Relaxed structures from a DFT study of these cases:
- bulk polar (Pca21) Hf0.5Zr0.5O2; ordered alloy, stress-free
- bulk hcp Ru; stress-free
- a shorted capacitor of polar (Pca21) Hf0.5Zr0.5O2 (111) between Ru(0001) electrodes; 6 cation planes thick, ordered alloy, hcp Ru strained to fit the film, abrupt single-domain model

They can include metastable forms, forms that only their symmetry keeps from distorting, and reference structures, such as a clean host or a free molecule. Many lattices were held, and may come from another functional. Learned potentials proposed many of the starting structures, and made any amorphous part.

A periodic stack of film and electrode (10 Hf, 4 Mo, 52 O, 42 Ru and 10 Zr atoms), relaxed in r2SCAN+rVV10 with its third lattice vector free:
118
Lattice="-3.4862 6.227 0 -7.2698 0 0 -0.5411 0.5535 31.1331" pbc="T T T"
Hf -8.958 3.2 0.171
O -3.517 1.971 0.484
O -9.048 5.353 0.927
O -6.946 2.924 0.961
O -0.662 0.38 1.704
O -4.59 3.75 1.91
O -6.818 6.196 2.063
O -1.869 3.177 2.265
O -5.482 1.152 2.744
Hf -3.564 2.016 2.76
Zr -7.295 2.071 2.905
Zr -8.682 5.254 3.011
Hf -5.178 5.323 3.098
O -6.937 4.086 3.5
O -1.781 1.179 3.805
O -3.235 5.1 3.876
O -4.13 2.529 4.623
O -8.055 5.852 4.933
O -6.835 2.087 5.051
O -5.355 5.302 5.225
O -8.972 3.292 5.618
Hf -7.027 4.12 5.745
Zr -1.411 1.156 5.928
Zr -3.523 4.183 5.854
Hf -5.171 1.232 6.034
O -10.419 6.199 6.44
O -3.221 1.043 6.829
O -5.255 3.299 6.777
O -7.647 4.681 7.571
O -8.027 1.78 7.829
O -3.052 4.184 7.988
O -5.342 1.197 8.159
O -5.181 5.403 8.557
Hf -10.513 6.235 8.637
Zr -6.997 6.309 8.783
Zr -4.864 3.227 8.909
Hf -8.655 3.349 8.996
O -3.079 2.093 9.418
O -8.769 5.427 9.731
O -6.706 3.28 9.75
O -0.459 0.68 10.405
O -4.132 3.97 10.769
O -6.523 6.3 10.907
O -5.128 1.537 11.126
O -8.799 3.334 11.154
Zr -6.959 2.166 11.636
Hf -3.241 2.18 11.672
Zr -8.282 5.426 11.812
Hf -4.852 5.495 11.812
O -6.51 4.186 12.343
O -10.155 5.816 12.525
O -1.461 1.354 12.733
O -3.993 0.726 13.229
O -3.541 3.202 13.505
O -6.414 2.029 13.723
O -8.432 4.507 13.798
O -5.006 5.292 13.905
Mo -6.622 3.957 14.484
Mo -3.001 4.919 14.484
Mo -0.817 1.093 14.61
Mo -4.298 1.641 14.836
O -5.394 0.392 15.638
O -2.637 1.294 15.626
O -7.527 2.528 15.742
O -5.018 3.202 15.652
O -6.828 5.011 15.901
O -4.018 5.923 15.911
O -2.42 3.994 15.953
Ru -5.426 0.526 17.765
Ru -2.783 1.41 17.78
Ru -7.465 2.333 17.807
Ru -4.866 3.199 17.773
Ru -6.866 4.982 17.837
Ru -9.517 4.08 17.852
Ru -4.245 5.887 17.869
Ru -6.96 0.827 19.826
Ru -4.359 1.705 19.796
Ru -1.739 2.584 19.836
Ru -6.389 3.479 19.823
Ru -3.79 4.365 19.837
Ru -8.437 5.277 19.84
Ru -5.822 6.168 19.848
Ru -5.423 0.529 21.943
Ru -2.815 1.417 21.945
Ru -7.458 2.304 21.937
Ru -4.842 3.187 21.933
Ru -9.498 4.083 21.933
Ru -6.876 4.97 21.936
Ru -4.259 5.865 21.934
Ru -6.986 0.792 24.074
Ru -4.344 1.694 24.07
Ru -1.755 2.586 24.08
Ru -6.397 3.472 24.062
Ru -3.774 4.372 24.084
Ru -8.435 5.239 24.084
Ru -5.801 6.145 24.093
Ru -5.406 0.518 26.152
Ru -2.812 1.394 26.213
Ru -7.466 2.299 26.155
Ru -4.842 3.187 26.154
Ru -9.515 4.058 26.205
Ru -6.853 4.954 26.181
Ru -4.261 5.857 26.237
Ru -6.366 3.471 28.149
Ru -6.875 0.892 28.193
Ru -4.351 1.67 28.179
Ru -1.733 2.523 28.221
Ru -8.404 5.218 28.158
Ru -3.821 4.358 28.27
Ru -5.875 6.107 28.306
O -8.368 4.979 30.116
O -6.186 1.587 30.305
O -1.619 2.151 30.257
O -3.836 4.711 30.366
O -6.013 5.867 30.647
Hf -4.082 6.714 31.004
Zr -5.74 3.709 31.057
Zr -7.895 6.726 31.093

A periodic stack of film and electrode (10 Hf, 4 Mo, 52 O, 42 Ru and 10 Zr atoms), relaxed in r2SCAN+rVV10 with its third lattice vector free:
118
Lattice="-3.4862 6.227 0 -7.2698 0 0 -0.5468 1.054 31.739" pbc="T T T"
O -6.035 5.441 0.007
O -4.101 1.86 0.567
O -6.868 2.957 0.77
O -8.454 5.166 0.955
O -0.499 0.193 1.614
O -1.844 3.084 2.012
O -4.701 3.726 2.029
O -3.267 0.161 2.462
Zr -7.2 2.143 2.749
Hf -3.527 2.12 2.76
O -5.497 1.133 2.867
Zr -8.59 5.324 3.014
Hf -5.126 5.407 3.113
O -6.942 4.079 3.502
O -1.467 1.27 3.813
O -3.141 4.949 3.873
O -3.958 2.444 4.695
O -8.066 5.78 5.048
O -6.707 2.161 5.162
O -5.289 5.341 5.209
O -8.879 3.275 5.789
Hf -6.934 4.139 5.761
Zr -3.399 4.213 5.842
Zr -1.302 1.184 5.923
Hf -5.073 1.241 6.049
O -10.374 6.22 6.48
O -5.089 3.356 6.795
O -3.114 0.971 6.876
O -7.455 4.598 7.673
O -7.999 1.72 7.964
O -2.934 4.245 8.067
O -5.265 1.217 8.178
O -5.083 5.407 8.691
Hf -10.416 6.262 8.701
Zr -6.887 6.331 8.8
Zr -4.794 3.295 8.89
Hf -8.546 3.364 9.002
O -3.08 2.117 9.447
O -6.595 3.107 9.85
O -8.612 5.463 9.762
O -7.494 0.518 10.613
O -4.179 3.885 10.868
O -6.423 6.327 11.012
O -8.731 3.344 11.153
O -5.08 1.289 11.639
Hf -3.141 2.152 11.625
Zr -6.903 2.199 11.748
Zr -8.263 5.397 11.853
Hf -4.747 5.471 11.983
O -6.51 4.221 12.44
O -1.393 1.353 12.724
O -10.069 5.313 12.826
O -3.8 2.782 13.428
O -7.576 6.003 13.828
O -6.486 2.192 13.924
O -4.926 5.5 14.186
O -8.525 3.51 14.542
Hf -6.618 4.256 14.59
Zr -3.136 4.281 14.735
Zr -0.963 1.295 14.801
Hf -4.778 1.365 14.824
O -9.917 6.363 15.413
O -2.861 1.62 15.525
O -4.934 3.387 15.557
Ru -3.036 1.341 17.547
Ru -9.32 6.603 17.478
Ru -7.773 2.28 17.6
Ru -5.16 3.184 17.581
Ru -2.481 4.021 17.631
Ru -7.211 4.886 17.574
Ru -4.571 5.779 17.612
Ru -7.284 0.747 19.613
Ru -4.679 1.615 19.566
Ru -2.044 2.503 19.645
Ru -6.715 3.423 19.638
Ru -4.067 4.294 19.634
Ru -8.733 5.192 19.636
Ru -6.128 6.064 19.61
Ru -3.127 1.33 21.717
Ru -7.767 2.224 21.727
Ru -5.142 3.105 21.715
Ru -2.533 3.999 21.728
Ru -7.181 4.899 21.731
Ru -4.576 5.785 21.725
Ru -9.208 6.68 21.717
Ru -6.703 3.398 23.846
Ru -10.764 6.962 23.848
Ru -4.689 1.61 23.856
Ru -2.045 2.511 23.863
Ru -4.085 4.275 23.859
Ru -8.742 5.172 23.858
Ru -6.129 6.054 23.858
Ru -3.116 1.323 25.928
Ru -4.562 5.779 25.95
Ru -7.74 2.245 25.991
Ru -5.181 3.121 25.957
Ru -2.516 4.011 25.989
Ru -7.22 4.87 26.007
Ru -9.234 6.626 25.983
Ru -4.689 1.592 27.915
Ru -6.081 6.098 27.948
Ru -2.016 2.389 27.998
Ru -4.181 4.305 27.988
Ru -10.816 7.011 27.999
Ru -6.588 3.45 28.084
Ru -8.672 5.239 28.165
O -2.619 3.93 29.061
O -5.049 7.077 29.517
O -4.347 1.819 29.79
O -5.947 4.201 29.984
O -8.521 5.531 30.324
O -6.644 1.536 31.045
O -2.013 2.716 31.299
Mo -4.84 1.301 31.425
O -3.743 5.221 31.407
Mo -4.652 7.035 31.442
Mo -9.218 4.448 31.695
Mo -5.665 4.728 31.734
